First-principles data

At the r²SCAN level, a neutral N interstitial in MnIr3 [I4/mmm] (32-atom cell, Ir-rich) shows an E<sub>f</sub> of 2.66 eV.
At the HSE03 level, a (010)-oriented surface of monoclinic ScInGa<sub>2</sub>N<sub>4</sub> [C2/m] (t<sub>film</sub> = 6.3 Å) shows an electron affinity χ of 3.79 eV.